compound, symmetry, system, method, remark, result
sphalerite ZnTe, -, "nitrogen substituting for tellurium, charge -1, no free-carrier scattering, 1e20 defects/cm³", HSE06 (partly with r²SCAN force constants) + T-matrix and Boltzmann transport, the same calculation in r2SCAN missed its lab check on dopants that give free carriers, lattice thermal conductivity at 300 K (with only the defect's mass change) 14.5 W/(m K)
GaInZnO4, R3m, "yttrium substituting for indium, ordered model, neutral, 1e20 defects/cm³", PBEsol (partly with r²SCAN force constants) + T-matrix and Boltzmann transport, "the same calculation in r2SCAN missed its lab check; the real, disordered material conducts heat much less well", lattice thermal conductivity at 300 K (along c) 16.4 W/(m K)
zinc-blende ZnSe, F-43m, "Sb on Se's site, charge -1, no free-carrier scattering, 1e20 defects/cm³", PBEsol (partly with r²SCAN force constants) + T-matrix and Boltzmann transport, the same calculation in r2SCAN missed its lab check on dopants that give free carriers; the change in the bonds probably reaches beyond the atoms calculated, lattice thermal conductivity at 300 K (with only the defect's mass change) 17.3 W/(m K)
zinc-blende GaAs, F-43m, "interstitial Si, neutral, 1e20 defects/cm³", r²SCAN + T-matrix and Boltzmann transport, this method missed its lab check; its structure depends on the supercell's size, "lattice thermal conductivity at 300 K (with only the defect's force-constant change, as if it had no mass) 14.6 W/(m K)"